Simulation summary

Cd5HgS2Se4 in #143, substitutional antimony impurity at the sulfur site (Sb_S) (next to 3 Cd and 1 Hg), 16.7% Sb doping by GGA-PBEsol (remark: doubtful) -> net spin moment of the cell 0.500 μB, largest spin moment on one atom 0.104 μB
TaNb4Ge3 in #140, (100) facet, 10.1 Å thick by GGA-PBEsol -> computed band gap 0.00 eV
Bi6Se2S4Te3 in Cm by r²SCAN+D3(BJ) -> hole mass (harmonic mean over directions) 0.500 m_e, energy of mixing from Bi2Se2Te and Bi2S2Te in the R3m structure 3.901 meV/atom
geikielite (MgTiO3) in #148, (10-11) facet, 4.2 Å thick by GGA-PBEsol -> electron affinity 1.96 eV
ordered Hf0.5Zr0.5WC2 in #12, (010) facet, 4.7 Å thick by HSE12s -> computed band gap 0.00 eV
MnN in #87, (110) facet, 15.8 Å thick by GGA-PBEsol -> work function 5.38 eV
Hf5Si3 in #193 by HSE12s -> density of states within about 0.4 eV of the Fermi level 0.372 states/eV per atom
RuRh2 in #139, (001) facet, 5.7 Å thick by PET-OMAD-S (machine-learned potential) -> surface energy 2.37 J/m2
ZrFe4Si2 in #136, (001) facet, 7.3 Å thick by GGA-PBEsol -> density of states within about 0.2 eV of the Fermi level 1.014 states/eV per atom, spin polarisation near the Fermi level 2.93 %, largest spin moment on one atom 2.090 μB
Sr3In11 in #12, substitutional germanium impurity at the indium site (Ge_In) (10-fold site), 1/22 substitution by GGA-PBEsol -> substitution energy 0.26 eV
CoPtNi2Al4 in #139, substitutional tin impurity at the aluminum site (Sn_Al), 1/16 substitution by vdW-DF-C09 -> density of states within about 0.4 eV of the Fermi level 0.548 states/eV per atom, spin polarisation near the Fermi level -6.11 %, net spin moment of the cell 1.454 μB, largest spin moment on one atom 0.342 μB
RhPd5 in #123, (101) facet, 8.0 Å thick by r2SCAN meta-GGA -> density of states within about 0.2 eV of the Fermi level 2.061 states/eV per atom
ordered MnBr0.25Cl0.25I2.5 in #44 by vdW-DF2 -> magnetic moment 1.00 μB/atom
bowieite (Rh2S3), (010) facet, 8.9 Å thick by HSE06 hybrid DFT -> computed smallest direct gap 0.732 eV [lab value: bulk Rh2S3 (orthorhombic, Pbcn): band gap 0.8 eV (thermal gap)]
orthogersdorffite (NiAsS), (010) facet, 11.2 Å thick by HSE06 hybrid DFT -> work function 5.10 eV
Sr2HgP2 in #36, substitutional arsenic impurity at the phosphorus site (As_P) (8-fold site), 1/12 substitution by HSE06 hybrid DFT -> substitution energy -0.19 eV